Simulation summary

Within r2SCAN+rVV10, a polar Pca2_1 Hf0.5Zr0.5O2(001) slab between the Ti faces of two TiN(111) electrodes shorted together (8 cation planes thick, ordered alloy, rock-salt TiN strained to fit the film, abrupt single-domain model, polarization counted from cubic fluorite, with W in place of all the outermost cations and 1 O added for each outermost cation at its top interface, polarized away from the top interface, at the interface that the polarization points away from) (remark: not checked against measurements; the film became distorted at an interface; the film reconstructed here) is found to have an areal density of contacts between oxygen in the film and titanium in the electrode of 30.3 per nm², a smallest interatomic separation between film-side O and electrode-side Ti of 1.91 Å, an average O(film)–Ti(electrode) contact distance of 2.07 Å, an areal density of contacts between tungsten in the film and titanium in the electrode of 25.2 per nm², a smallest interatomic separation between film-side W and electrode-side Ti of 2.57 Å and an average W(film)–Ti(electrode) contact distance of 3.21 Å.

rock salt AlN with Mg on 18.8% of the cation sites and compensating vacancies on 6.25% of the N sites (stress-free, one quasi-random Al39Mg9N45 cell) was studied in HSE06 on r2SCAN+rVV10 geometries (remark: this method missed its lab check), where its calculated band-gap energy (counting any defect levels) equals 2.78 eV.

the aqueous cleavage of the Si-O bond of SiF-O at a corner of the prism Si6O9, on the edge between its two triangles, whose other corners bear H (a cluster model of SiO2) by F⁻ (extra explicit waters: 3, etchant: 1 M, mechanism: associative, path: alternative to the lowest found) was studied in r2SCAN-D4/SMD//B3LYP-D4 (remark: this method missed its lab check), where its maximum Gibbs energy rise from the reactants or any minimum to a later transition state at 25 °C equals 47.0 kJ mol⁻¹.

Within HSE06 on r2SCAN geometries, a Ga atom (bonded to 6 O at 1.92 to 2.16 Å) in a-Ga2O3 (quenched sample no. 5, free of defects) (remark: such values missed their lab check; a learned potential made the glass) is found to have a gallium-71 quadrupolar coupling C_Q of 14.0 MHz.

the gas-phase dissociation La(NH2)(NEtMe)2⁻ → La(NH2)(NEtMe) + NEtMe⁻ was studied in ωB97M-V//ωB97X-D3(BJ) (remark: not checked against measurements), where its energy change on dissociation at 0 K equals 3.15 eV.

Within r2SCAN+rVV10, Pca2_1 HfO2:(Al,Gd) with 6.25% Al and 6.25% Gd on the cation sublattice and 3.12% charge-compensating V_O on the O sublattice (stress-free, one SQS (Hf28Al2Gd2O62), homogeneous switching, polar layers become spacers and spacers become polar) (remark: the polar phase is strongly distorted; 4f levels left out) is found to have a transition-state volume per cation of 33.31 Å3 and a calculated band-gap energy (at the transition state) of 4.42 eV.

Within LC-ωPBE-D3(BJ)/SMD//B3LYP-D4, the aqueous oxidation of the Si-Sb bond of SiF3-SbH2 (a cluster model of antimony-doped silicon) by HO2⁻ (reactants plus 3 explicit H2O, etchant conc. 1 M, multistep oxidative route) (remark: this method missed its lab check; the change with temperature is unreliable) is found to have a log10 of the reaction rate per bond in 1/s from the Eyring equation at 80 °C with 1 M etchant of 7.3.

Within harmonic transition-state theory on optB88-vdW//rev-vdW-DF2, the reaction Ru(CH3)Cp(CO)2* → Ru(cyclo[CCHCHCHCH])(CH3)(CO)2* + H* on Ru(0001) precovered with 7.5 NH per nm² (simulation cell of 1.59 nm² in the surface plane) (remark: the same calculation in rev-vdW-DF2 missed its lab check on clean surfaces' barriers; the layer has a lower arrangement that the search missed; may be too fast, as any rise to the separated fragments isn't counted) is found to have a log10(kf/s⁻¹) at 200 °C of 8.3, a log10(kf/s⁻¹) at 300 °C of 9.0, a log10(kf/s⁻¹) at 400 °C of 9.5 and a log10 of the probability of reaction per impinging gas molecule at 300 °C, provided the layer does not block it of 0.0.

Within CCSD(T)//ωB97X-D3(BJ), the gas-phase dissociative electron attachment e⁻ + ZnMe(NC4H8) → Zn(NC4H8) + CH3⁻ (ligand: pyrrolidino) (remark: not checked against measurements) is found to have a 0 K thermochemical threshold energy of 3.25 eV.

A Ga atom (bonded to 4 O at 1.80 to 1.91 Å) in amorphous In-Ga oxide (In:Ga = 1:1) (defect-free, quenched sample 8) was studied in HSE06 on r2SCAN geometries (remark: such values missed their lab check; a learned potential made the glass; the sign means little, as η is near 1), where its gallium-71 quadrupolar coupling C_Q equals -16.9 MHz.

The reaction S(g) → S(surface) on Al(100) slab, initially bare, with S surface coverage of 9.4 atoms per square nanometre (lateral cell area of 1.27 nm²) was studied in rev-vdW-DF2//r2SCAN+rVV10 (remark: r2SCAN+rVV10 missed its lab check; a rebuilt layer, which a real surface needn't reach), where its average reaction energy from zero to this coverage equals -4.99 eV.

Within rev-vdW-DF2, an ordered monolayer of the carboxylic acid C7HF5O2 (R-COOH → RCOO* + H*, R = pentafluorophenyl, H* on a surface anion) on bare (101) surface of anatase TiO2 (remark: this kind of calculation missed its lab check) is found to have a surface density that minimises the energy per adsorbed molecule (2.07, 2.58 and 3.45 compared) of 2.58 molecules/nm².

Within HSE06, an aluminum atom occupying a hafnium lattice site neighboring a copper interstitial in monoclinic HfO2 (charge -1, spin 1/2, about C1 symmetry, nucleus: O with 4 Hf at 2.13 to 2.28 Å, 3.04 Å from the atom with the most spin) (remark: this charge is never the stable one) is found to have a ¹⁷O hyperfine coupling (Axx + Ayy + Azz)/3 of -13.2 MHz, a ¹⁷O anisotropic HFCC A_aniso (A∥ = A_iso + 2A_aniso) of -7.03 MHz, a CQ(¹⁷O) of -0.38 MHz, an electric field gradient asymmetry parameter of 0.60, a spin density integrated over the atom's Voronoi cell of 0.068 electrons and a l = 0 projected spin population in the atom's PAW sphere of 0.002 electrons.

O_i in the interfacial region of HfO2 on Si(001) (0.7 Å into the Si from interface 1, the upper (001) face of Si against HfO2, bonded to 2 Si at charge 0, bonded to 1 Hf + 2 Si at charge -2) was studied in HSE06 (remark: one site in one model; not converged with the cell's size; this method missed its lab check), where its effective correlation energy U_eff at charge state -1 equals -2.06 eV.

Within PBEsol ΔSCF on r2SCAN+rVV10 geometries, a C atom (in CH3In; bonded to 3 H and In) of reacted InMe3 (split into CH3In (on Si) and 2 × CH3 (on Si)) on unpassivated Si(111) surface in the 2×2 adatom–rest-atom structure (surface concentration Γ = 0.65 nm⁻²) (remark: not checked against measurements; the real surface's full reconstruction is left out; other products may be lower) is found to have a C 1s core-level shift relative to C bonded to 3 H and In in gas-phase InMe3 of -1.25 eV.

A titanium atom occupying a silicon lattice site in sinoite (Si2N2O) (net magnetization 0 μB (q = 0), 1 μB (q = -1)) was studied in HSE06 (remark: such values missed their lab check), where its energy released on relaxing charge state 0 from the equilibrium geometry of charge state -1 to its own equals 0.98 eV, its Huang–Rhys factor on the q = 0 potential energy surface, starting from the q = -1 structure equals 17, its ħω_eff, charge state q = 0, along the 0/-1 configuration coordinate equals 47 meV, its energy released on relaxing charge state -1 from the equilibrium geometry of charge state 0 to its own equals 0.96 eV, its Huang–Rhys factor on the q = -1 potential energy surface, starting from the q = 0 structure equals 18 and its ħω_eff, charge state q = -1, along the 0/-1 configuration coordinate equals 45 meV.

monoclinic P21/c ZrO2 with 6.25% cation-site Ba doping and 3.12% of O sites vacant for charge compensation (in-plane lattice fixed to the polar phase's (001) plane at 0% biaxial strain, most stable orientation of this phase, one Zr30Ba2O62 special quasirandom structure) was studied in r2SCAN (remark: not checked against measurements), where its energy relative to the polar orthorhombic Pca2_1 film equals -19.7 meV per formula unit.

Within r2SCAN+rVV10 on rescaled r2SCAN geometries, one F atom captured by the V monovacancy in VSi2 [P6222] (remark: not checked against measurements) is found to have a log₁₀(N_vac/N_host) for a trapped F fraction of 0.5 at T = 100 °C of -37.8, a log₁₀(N_vac/N_host) for a trapped F fraction of 0.5 at T = 400 °C of -21.4 and a log₁₀(N_vac/N_host) for a trapped F fraction of 0.5 at T = 800 °C of -13.8.

Within r2SCAN+rVV10//rev-vdW-DF2, the surface step Al(CH3)2* → Al(CH3)* + CH3* on Al-terminated ZrAl3(110) with the D0₂₃ structure (remark: the same calculation in rev-vdW-DF2 missed its lab check) is found to have a forward barrier Ea,fwd, referenced to the adsorbed reactant of 0.04 eV.

Within LAK with a full core hole on r2SCAN geometries, an O atom (neighbours In at 2.15 Å (which has 5 O), In at 2.21 Å (5 O), In at 2.28 Å (5 O), In at 2.28 Å (5 O)) in a-InGaZnO4 (low density, 5.53 g/cc) (melt-quench model no. 8, without defects, 1 eV smearing, energy calibration from the experimental ZnO peak position) (remark: such values missed their lab check; a learned potential made the glass) is found to have an oxygen K-edge XAS onset (0.25 Mb cross-section threshold) of 531.27 eV, an E_centroid (O K-edge XAS, 528–548 eV) of 538.29 eV, a photon energy of the 1st of 3 absorption maxima at the oxygen K edge of 533.2 eV, an energy of the 2nd of 3 peaks in the O K-edge XANES of 536.5 eV and an O K-edge XANES peak position (peak 3 of 3) of 543.0 eV.

Within HSE06 on r2SCAN geometries, an O atom (bonded to 1 Ga and 3 Zn; 2.53 Å from the defect) at interstitial H (charge -1; as H on metal; nearest metals Zn at 1.7 Å, Ga at 1.7 Å, Zn at 2.7 Å, Zn at 3.0 Å and Zn at 3.1 Å) in amorphous ternary oxide containing gallium and zinc in a mole ratio of 1 to 2 (remark: such values missed their lab check; a learned potential made the glass; usually not the lowest form at this charge) is found to have an electric quadrupole coupling constant C_Q of the O-17 nucleus of 1.97 MHz.

Within r2SCAN+rVV10, one adsorbed O atom on an Re(0001) substrate (remark: this method missed its lab check on barriers) is found to have a minimum activation energy for surface diffusion by hopping of 0.903 eV.

A phosphorus atom occupying a nitrogen lattice site neighboring a missing gallium atom in wurtzite GaN [P63mc] (net magnetization 0 μB (q = -1), 1 μB (q = -2)) was studied in DD-r2SCAN (remark: the same atoms are lower as another defect), where its generalised configuration coordinate offset ΔQ between the -1 and -2 charge states equals 4.16 amu^½ Å and its peak atomic displacement for the -1/-2 charge-state pair equals 0.53 Å.

Within r2SCAN+rVV10, the ZrSe2/CdCl2 heterostructure (ZrSe2 bottom, CdCl2 top), layers parallel, midway between AbC AbC and AbC BcA stacking (registry given bottom first, anions in caps, strained to a shared lattice constant a) (remark: not checked against measurements) is found to have a stacking energy relative to AbC AbC of 16.96 meV per unit cell, a vertical separation between the closest atomic planes of neighboring layers of 3.213 Å and a change in electrostatic potential from the bottom vacuum to the top vacuum of 54.4 mV.